First-principles data

Compound	Symmetry	Method	Result
CaGeIn	C2/m, no. 12	DFT (r2SCAN)	number of electrons in occupied 5s states per In atom 1.2; mean energy of the filled indium 5s states measured from the Fermi level -5.89 eV; number of electrons in occupied 5p states per In atom 2.2; mean energy of the filled indium 5p states measured from the Fermi level -3.68 eV; number of electrons in occupied 4s states per Ge atom 1.5; mean energy of the filled germanium 4s states measured from the Fermi level -8.46 eV
CuO8Pb2Pu	C2/m, no. 12	r2SCAN+U	number of electrons in occupied 6d states per Pu atom 1.6; centroid of the occupied Pu 6d PDOS (E_VBM = 0) -3.96 eV; number of electrons in occupied 5f states per Pu atom 4.8; centroid of the occupied Pu 5f PDOS (E_VBM = 0) -1.85 eV; number of electrons in occupied 2p states per O atom 4.7; centroid of the occupied O 2p PDOS (E_VBM = 0) -2.79 eV
CuLaO8W2	P-1, no. 2	DFT (r2SCAN)	number of electrons in occupied 5d states per La atom 1.0; centroid of the occupied La 5d PDOS (E_VBM = 0) -5.30 eV; number of electrons in occupied 4f states per La atom 0.2; centroid of the occupied La 4f PDOS (E_VBM = 0) -4.22 eV; number of electrons in occupied 3d states per Cu atom 9.7; centroid of the occupied Cu 3d PDOS (E_VBM = 0) -0.85 eV
GeMn5V6	Immm, no. 71	DFT (r2SCAN)	number of electrons in occupied 4p states per Ge atom 3.4; mean energy of the filled germanium 4p states measured from the Fermi level -3.67 eV